Calculated properties

LaCaAuAg (F$\bar{4}$3m), at the lattice parameters of SrCaAuAg; HISS; DOS near E$_F$ (about ±0.2 eV) 0.721 states/eV per atom; ⟨v$_F$⟩ 5.377 10⁵ m/s
ZnPtAs (F$\bar{4}$3m), at the lattice parameters of MgPtAs; HSE03+SOC; DOS near E$_F$ (about ±0.2 eV) 0.343 states/eV per atom; ⟨v$_F$⟩ 8.265 10⁵ m/s